Formula, Case, Method, E(ε) − E(0) [meV per atom], Average in-plane stress (σxx + σyy)/2 (tensile > 0) [GPa]
tetragonal strontium stannate, under biaxial strain of +3% in the (001) plane, rigid-ion Morse (force field), 19.08, 7.283